Computed values

orthorhombic AuSn₄ (#68) by vdW-DF-C09 → DOS within ~0.2 eV of E_F 0.433 states/eV per atom
tetragonal LaYTi₂O₆ (#123), under 1.5 GPa by GGA-PBEsol → DOS within ~0.2 eV of E_F 0.390 states/eV per atom
InTe, sheet, +1% biaxial strain in its plane by PW91 → lowest zone-centre optic mode frequency (negative when imaginary) 32.73 1/cm
In2AlSb3 (P3m1) by r²SCAN → single-crystal elastic constant C33 92.83 GPa, single-crystal elastic constant C44 22.36 GPa, ν_VRH 0.275, Vickers hardness H_V from an empirical formula 3.832 GPa, polycrystalline longitudinal sound velocity 3.974 km s⁻¹, S-wave velocity of the polycrystalline material 2.214 km s⁻¹
hexagonal Ca₃SSe₂ (#187) by PBE+D3 → calculated lowest direct band-gap energy E_dir 2.748 eV
trigonal TiSiC₂ (#156) by GGA-PBEsol → ρ_calc 3.572 g/cm^3, mean nearest-neighbour distance 1.937 Å, a-axis length 3.187 Å, lattice parameter c 15.85 Å, average Ti-site bond length (4 nearest neighbors) 2.003 Å
rhombohedral Sn₄PbS₃Te₂ (#160) by RPBE (remark: doubtful: the gap is so narrow that the bands may be crossed or inverted) → calculated lowest direct band-gap energy E_dir 0.184 eV
Zn3HgSSe2Te (Pm) by PET-OMAD-S (machine-learned potential) → G_H 21.59 GPa, aggregate Young's modulus Y (VRH) 57.44 GPa, ν_VRH 0.330, polycrystalline longitudinal sound velocity 3.747 km s⁻¹, S-wave velocity of the polycrystalline material 1.886 km s⁻¹, θ_D^el 217.0 K
tetragonal Bi₂RuFeO₆ (#123) by GGA-PBE (remark: doubtful: it includes the strain energy of another functional's geometry) → enthalpy of formation -0.95 eV/atom
rhombohedral NiSnS₃ (#160) by rev-vdW-DF2 → a-axis length 3.573 Å, lattice parameter c 25.06 Å, ρ_calc 4.919 g/cm^3, mean nearest-neighbour distance 2.429 Å, shortest S nearest-neighbour distance 2.333 Å, largest S–ligand distance in the first coordination shell 2.560 Å
VSn2S6 (P-3m1), +3% uniaxial strain along [0001] by HSE → largest on-site spin moment 1.191 μB
Ga₆TeSe₂S₃, 2D sheet, -1.6% uniaxial strain along the shortest lattice vector by r²SCAN (remark: doubtful) → electron affinity χ 3.83 eV
ScLuO3 (R3c) by r²SCAN → ΔE vs. R32 order -16.48 meV per atom
tetragonal Hf₃Nb₂O₁₀ (#139) by rSCAN → enthalpy of formation -3.30 eV/atom
tetragonal Ca₄NSbBr₂ (#119), under 4 GPa by PBE0@PBE → calculated energy gap 2.81 eV
orthorhombic PdNiSi₂ (#31), -2.4% uniaxial strain parallel to [010] by GGA-PBE → calculated energy gap 0.00 eV